Calculated properties

| formula | space group | theory | remark | result | experiment |
|---|---|---|---|---|---|
| Cs1 Fe1 Ge1 O4 | I$\bar{4}$ | r2SCAN meta-GGA | - | maximum magnetic moment on an individual atom 3.72 μ_B; volume magnetization μ$_{0M}$ 0.00 T; min(E$_{non}$-FM) − E$_{FM}$ -32 meV per magnetic atom | - |
| Sr-122 | I4/mmm | r2SCAN meta-GGA | - | maximum magnetic moment on an individual atom 2.86 μ_B; volume magnetization μ$_{0M}$ 0.00 T; unsigned degree of spin polarisation at E$_F$ 0.0 %; min(E$_{non}$-FM) − E$_{FM}$ -226 meV per magnetic atom | ordered moment = 0.94 μB (for Fe) |
| Gd-Rh-Al compound GdRhAl | Pnma | DFT (PBE) | - | maximum magnetic moment on an individual atom 6.96 μ_B; volume magnetization μ$_{0M}$ 0.00 T; unsigned degree of spin polarisation at E$_F$ 0.0 %; min(E$_{non}$-FM) − E$_{FM}$ -4 meV per magnetic atom | - |
| uranium cobalt boride UCo$_3$B$_2$ | P6/mmm | DFT (PBE) | - | maximum magnetic moment on an individual atom 1.29 μ_B; volume magnetization μ$_{0M}$ 0.27 T; unsigned degree of spin polarisation at E$_F$ 56 %; min(E$_{non}$-FM) − E$_{FM}$ 11 meV per magnetic atom | - |
| europium beryllium silicide Eu$_3$Be$_2$Si$_4$ | P$\bar{6}$2m | r2SCAN meta-GGA | - | maximum magnetic moment on an individual atom 6.77 μ_B; volume magnetization μ$_{0M}$ 1.39 T; unsigned degree of spin polarisation at E$_F$ 70 %; min(E$_{non}$-FM) − E$_{FM}$ 36 meV per magnetic atom | - |
| rubidium gold fluoride Rb$_2$AuF$_4$ | I4/mmm | r2SCAN meta-GGA | - | maximum magnetic moment on an individual atom 0.57 μ_B; volume magnetization μ$_{0M}$ 0.08 T; unsigned degree of spin polarisation at E$_F$ 87 %; min(E$_{non}$-FM) − E$_{FM}$ 0.0 meV per magnetic atom | - |
| uranium ruthenium germanide U$_5$Ru$_6$Ge$_6$ | Im$\bar{3}$m | DFT (PBE) | - | maximum magnetic moment on an individual atom 2.00 μ_B; volume magnetization μ$_{0M}$ 0.31 T; unsigned degree of spin polarisation at E$_F$ 63 %; min(E$_{non}$-FM) − E$_{FM}$ 29 meV per magnetic atom | - |
| Y-Co-In compound YCo$_4$In | F$\bar{4}$3m | r2SCAN meta-GGA | - | maximum magnetic moment on an individual atom 1.86 μ_B; volume magnetization μ$_{0M}$ 0.85 T; unsigned degree of spin polarisation at E$_F$ 54 %; min(E$_{non}$-FM) − E$_{FM}$ 33 meV per magnetic atom | - |
| nickel tantalum selenide Ni$_3$TaSe$_4$ | P$\bar{4}$3m | r2SCAN+rVV10 | - | maximum magnetic moment on an individual atom 0.80 μ_B; volume magnetization μ$_{0M}$ 0.21 T; unsigned degree of spin polarisation at E$_F$ 81 %; min(E$_{non}$-FM) − E$_{FM}$ 23.2 meV per magnetic atom | - |
| silver iron chromium sulfide AgFe$_3$Cr$_2$S$_8$ | Imm2 | r2SCAN meta-GGA | - | maximum magnetic moment on an individual atom 3.62 μ_B; volume magnetization μ$_{0M}$ 0.47 T; unsigned degree of spin polarisation at E$_F$ 24 %; min(E$_{non}$-FM) − E$_{FM}$ -105 meV per magnetic atom | - |
| Ba1 Fe1 Mn1 O1 Se2 | P2$_1$/m | r2SCAN meta-GGA | - | maximum magnetic moment on an individual atom 3.66 μ_B; volume magnetization μ$_{0M}$ 0.00 T; min(E$_{non}$-FM) − E$_{FM}$ -136 meV per magnetic atom | - |
| cerium magnesium germanide Ce$_2$MgGe$_2$ | P4/mbm | r2SCAN meta-GGA | the magnetic order is undecided | maximum magnetic moment on an individual atom 0.96 μ_B; volume magnetization μ$_{0M}$ 0.20 T; unsigned degree of spin polarisation at E$_F$ 39 %; min(E$_{non}$-FM) − E$_{FM}$ 2 meV per magnetic atom | - |